Crystal & Symmetry & Functional & Remark & Result \\
\hline
SrPdO3 & Pnma & r2SCAN+rVV10 & - & m_h* along the heaviest direction 6.96 m_0; splitting between the top two valence bands at the VBM 0.06 eV; closest approach in energy of the top valence band to the next lower band around the VBM 0.00 eV; magnitude of the exchange splitting of the valence band edge 0.00 eV \\
ZrSe2 & Fd-3m & r2SCAN+rVV10 & - & m_h* along the heaviest direction 0.52 m_0; splitting between the top two valence bands at the VBM 0.00 eV; closest approach in energy of the top valence band to the next lower band around the VBM 0.00 eV; magnitude of the exchange splitting of the valence band edge 0.00 eV \\
Hf4GeSe9 & R-3m & r2SCAN+rVV10 & - & m_h* along the heaviest direction 1.46 m_0; splitting between the top two valence bands at the VBM 0.40 eV; closest approach in energy of the top valence band to the next lower band around the VBM 0.29 eV; magnitude of the exchange splitting of the valence band edge 0.00 eV \\
NaAgGaAlO4 & P3m1 & r2SCAN+rVV10 & or more & m_h* along the heaviest direction 50 m_0 \\
Zn2SiS4 & I-4 & r2SCAN+rVV10 & or more & m_h* along the heaviest direction 50 m_0 \\
Sr2OCl2 & Ibam & DFT (r2SCAN) & or more & m_h* along the heaviest direction 50 m_0 \\
HfTa2TeO10 & I-4m2 & a calculation of effective masses (r2SCAN on HSE06's structure, without spin-orbit coupling) & or more & m_h* along the heaviest direction 50 m_0 \\
ScSnS3 & C2/m & DFT (r2SCAN) & - & m_h* along the heaviest direction 1.04 m_0; splitting between the top two valence bands at the VBM 1.20 eV; closest approach in energy of the top valence band to the next lower band around the VBM 0.89 eV; magnitude of the exchange splitting of the valence band edge 0.00 eV \\
GeSiAs2 & P2/m & DFT (r2SCAN) & - & m_h* along the heaviest direction 1.49 m_0; splitting between the top two valence bands at the VBM 0.92 eV; closest approach in energy of the top valence band to the next lower band around the VBM 0.73 eV; magnitude of the exchange splitting of the valence band edge 0.00 eV \\
Tl2WO4 & Pnma & DFT (r2SCAN) & - & m_h* along the heaviest direction 34.25 m_0; splitting between the top two valence bands at the VBM 0.00 eV; closest approach in energy of the top valence band to the next lower band around the VBM 0.00 eV; magnitude of the exchange splitting of the valence band edge 0.00 eV \\
TmAgGeTe3 & P3m1 & r2SCAN+rVV10 & - & m_h* along the heaviest direction 0.49 m_0; splitting between the top two valence bands at the VBM 0.79 eV; closest approach in energy of the top valence band to the next lower band around the VBM 0.48 eV; magnitude of the exchange splitting of the valence band edge 0.00 eV \\
ScRhO3 & R3c & r2SCAN+rVV10 & - & m_h* along the heaviest direction 4.14 m_0; splitting between the top two valence bands at the VBM 0.34 eV; closest approach in energy of the top valence band to the next lower band around the VBM 0.00 eV; magnitude of the exchange splitting of the valence band edge 0.00 eV \\
ordered CoSb2.25As0.75 & R3 & r2SCAN+rVV10 & - & m_h* along the heaviest direction 0.13 m_0; splitting between the top two valence bands at the VBM 0.86 eV; closest approach in energy of the top valence band to the next lower band around the VBM 0.74 eV; magnitude of the exchange splitting of the valence band edge 0.00 eV \\
CuSi2P3 & P31 & r2SCAN+rVV10 & - & m_h* along the heaviest direction 1.26 m_0; splitting between the top two valence bands at the VBM 0.43 eV; closest approach in energy of the top valence band to the next lower band around the VBM 0.34 eV; magnitude of the exchange splitting of the valence band edge 0.00 eV \\
Ca2OBr2 & P21/m & DFT (r2SCAN) & or more & m_h* along the heaviest direction 50 m_0 \\
Ba2PbTiO6 & P4mm & DFT (r2SCAN) & or more & m_h* along the heaviest direction 50 m_0 \\
Li2ZnGa2O5 & Cm & a calculation of effective masses (r2SCAN on HSE06's structure, without spin-orbit coupling) & or more & m_h* along the heaviest direction 50 m_0 \\
TlSn2Br5 & I4/mcm & r2SCAN+rVV10 & - & m_h* along the heaviest direction 1.67 m_0; hole density-of-states effective mass 5.44 m_0; splitting between the top two valence bands at the VBM 0.17 eV; closest approach in energy of the top valence band to the next lower band around the VBM 0.03 eV; magnitude of the exchange splitting of the valence band edge 0.00 eV \\
palladium disulfide & R-3m & r2SCAN+rVV10 & - & m_h* along the heaviest direction 1.67 m_0; splitting between the top two valence bands at the VBM 0.50 eV; closest approach in energy of the top valence band to the next lower band around the VBM 0.40 eV; magnitude of the exchange splitting of the valence band edge 0.00 eV \\
Hg3Cd5As4Br4 & P2/m & r2SCAN+rVV10 & - & m_h* along the heaviest direction 1.77 m_0; splitting between the top two valence bands at the VBM 0.34 eV \\
Sr2PbTiO6 & P21/c & DFT (r2SCAN) & or more & m_h* along the heaviest direction 50 m_0 \\
Y2Sn2O5S2 & I4/mmm & r2SCAN+rVV10 & or more & m_h* along the heaviest direction 50 m_0 \\